With HSE06 hybrid DFT, we obtain for MgMnMo2O8 (space group P2) (+1% biaxial strain in the (010) plane, other dimensions held) a maximum atom-resolved spin moment of 4.555 μ_B, a strain energy of 1.997 meV per atom and an average of the two in-plane principal stresses (tension taken as positive) of 3.295 GPa.

With DSH, we obtain for C4H12Br4FeP (space group F-43m, #216) (-1% (001) biaxial strain) a maximum atom-resolved spin moment of 4.355 μ_B.

Calculations on CoNb2O6 (space group C2/m) with PBE0 yield a maximum atom-resolved spin moment of 2.699 μ_B.

Calculations on CuRhF6 (space group P-3, #147) with BEEF-vdW (remark: doubtful) yield a maximum atom-resolved spin moment of 0.832 μ_B.

With PBEsol+SOC, we obtain for Rb2VBr2I4 (space group I4/mmm, #139) a maximum atom-resolved spin moment of 1.174 μ_B and a largest magnitude of the atomic orbital moment μL of 0.030 μ_B.

With HISS, we obtain for Na2UO3 (space group C2/m, #12) a maximum atom-resolved spin moment of 1.640 μ_B.

Calculations on ScMnO3 (space group P2_1/c, #14) with MS1 (remark: not the ground state) yield a maximum atom-resolved spin moment of 3.716 μ_B. In experiments on ScMnO3 (hexagonal YMnO3 type, P63cm), the ordered moment is 4 μB (for Mn, approximate, neutron diffraction).

Calculations on CuCdF5 (space group C2/m, #12) with HSE06 hybrid DFT (remark: doubtful: the run may have ended in a false, metastable or unconverged electronic or spin state) yield a maximum atom-resolved spin moment of 0.710 μ_B.

With GGA-PBEsol, we obtain for Ba3IrO6 (space group C2/m) (-1.2% biaxial strain in the (010) plane) a maximum atom-resolved spin moment of 1.504 μ_B, a strain energy of 2.600 meV per atom and an average of the two in-plane principal stresses (tension taken as positive) of -1.974 GPa.

Calculations on BiCo2F9 (space group P321, #150) with HSE06 hybrid DFT yield a maximum atom-resolved spin moment of 3.321 μ_B.

With r2SCAN+rVV10, we obtain for MnS2 (space group R-3m, #166) a maximum atom-resolved spin moment of 3.107 μ_B. Measurements on MnS2 (Pa-3) find an ordered moment of 5 μB (for Mn, 4.2 K).

With HSE06 hybrid DFT, we obtain for Nb2MoReSe8 (space group P3m1) (on the lattice of Nb2MoReS8) a maximum atom-resolved spin moment of 0.592 μ_B.

With GGA-PBEsol, we obtain for KNiRhCl6 (space group P312, #149) a maximum atom-resolved spin moment of 1.413 μ_B.

Calculations on Mg2Mn2S3Se (space group R3m, #160) with rSCAN (remark: not the ground state) yield a maximum atom-resolved spin moment of 4.441 μ_B.

With rVV10+SOC, we obtain for SeO4 (space group C2/c, #15) (remark: not the ground state) a maximum atom-resolved spin moment of 0.457 μ_B and a largest magnitude of the atomic orbital moment μL of 0.001 μ_B.

With r2SCAN meta-GGA, we obtain for Mn2IrO4 (space group Imma, #74) (Imma ordering, 46% unlike pairs) (remark: not the ground state) a maximum atom-resolved spin moment of 4.332 μ_B and an E − E(Cmmm ordering) of 66.02 meV per atom.